First-principles data

Formula; Symmetry; Functional; Remark; Harmonic mean of the directional hole effective masses [mₑ]
ordered BiSbS0.5Te2.5; P2/m; sX-LDA; doubtful: the gap is so narrow that the bands may be inverted; 0.117